Formula, Space group, Case, Theory, Result
La2RuNi3, R-3m, "Y substituting for La, 1 in 8", r2SCAN+SOC, electronic density of states near the Fermi level (within about 0.4 eV) 0.784 states/eV per atom
monoclinic Li₅IrO₄, C2/m, -, PBEsol, electronic density of states near the Fermi level (within about 0.4 eV) 0.353 states/eV per atom; spin polarization ratio near the Fermi energy -74.16 %; maximum local spin moment 1.264 μB